Calculated properties

According to ωB97M-V//PBE0-D3(BJ), the gas-phase reaction Ir(acac)(CO)2 + H2 → IrH(CO)2 + Hacac (acac: acetylacetonato) (remark: not checked against measurements; the saddle lies below the separated products; oxidative addition wasn't searched) has a H$_{TS}$ − ΣH(separated reactants) at 298 K, one step of 129.6 kJ mol⁻¹, a one-step Gibbs free energy barrier at 298 K and 1 bar relative to the separated reactants of 159 kJ mol⁻¹, a one-step Gibbs free energy barrier at 500 K and 1 bar relative to the separated reactants of 181 kJ mol⁻¹ and a one-step Gibbs free energy barrier at 700 K and 1 bar relative to the separated reactants of 203 kJ mol⁻¹.

At the ωB97M-V//PBE0-D3(BJ) level, the gas-phase reaction Hf(OiPr)4 + HF → HfF(OiPr)3 + iPrOH (remark: not checked against measurements; the reactants first form a complex; the barrier from the reactants' complex may be much higher) shows a H$_{TS}$ − ΣH(separated reactants) at 298 K, one step of -46.9 kJ mol⁻¹, a one-step Gibbs free energy barrier at 298 K and 1 bar relative to the separated reactants of 4 kJ mol⁻¹, a one-step Gibbs free energy barrier at 500 K and 1 bar relative to the separated reactants of 40 kJ mol⁻¹ and a one-step Gibbs free energy barrier at 700 K and 1 bar relative to the separated reactants of 75 kJ mol⁻¹.

According to r2SCAN-D4//ωB97X-D3(BJ), the gas-phase reaction RuCp2 + Si(CH3)(OSiH3)3 → Ru(CH3)Cp + Si(OSiH3)3(cyclo[CHCHCHCHCH]) (second reactant: a molecular model of a methyl; surface modeled: a low-k organosilicate) (remark: not checked against measurements; the saddle lies below the separated products; another of the model's groups binds in the highest saddle, which may lie too low; part of the path wasn't followed, so the barrier may be higher) has a H(TS) − H(separated reactants) at 298 K on the singlet (S = 0) surface of 320.9 kJ mol⁻¹.

According to r2SCAN-D4//ωB97M-V, the gas-phase reaction AlBr3 + H2S → AlBr2(SH) + HBr (remark: not checked against measurements; the saddle lies below the separated products; the barrier from the reactants' complex may be much higher) has a H$_{TS}$ − ΣH(separated reactants) at 298 K, one step of -1.1 kJ mol⁻¹.

According to CCSD(T)//ωB97X-D3(BJ), the gas-phase protolysis AlF3 + HCOOH → Al(HCOO)F2 + HF (remark: the same calculation in ωB97M-V missed its lab check on activation energies; the saddle lies below the separated products) has a H(TS) − H(separated reactants) at 298 K on the singlet (S = 0) surface of -46.1 kJ mol⁻¹.

At the PBE0-D3(BJ) level, the gas-phase reaction In(OtBu)3 + H2S → In(OtBu)2(SH) + tBuOH (remark: not checked against measurements; the reactants first form a complex; the barrier from the reactants' complex may be much higher) shows a H$_{TS}$ − ΣH(separated reactants) at 298 K, one step of -52.0 kJ mol⁻¹ and an activation entropy ΔS‡ at 298 K and 1 bar, elementary step, referenced to the isolated reactants of -153 J/(mol K).

According to PBE0-D3(BJ)//ωB97X-D3(BJ), the gas-phase oxidative addition Mo(CH2CHCH2)Cp(CO) + NH3 → MoH(CH2CHCH2)(NH2)Cp(CO) (remark: the same calculation in ωB97M-V missed its lab check on activation energies) has a H(TS) − H(separated reactants) at 298 K on the singlet (S = 0) surface of 21.0 kJ mol⁻¹.

At the ωB97M(2)//PBE0-D3(BJ) level, the gas-phase reaction MoCl4 + NH3 → MoCl3(NH2) + HCl (remark: not checked against measurements; the barrier from the reactants' complex may be much higher) shows a H$_{TS}$ − ΣH(separated reactants) at 298 K, one step of 53.0 kJ mol⁻¹.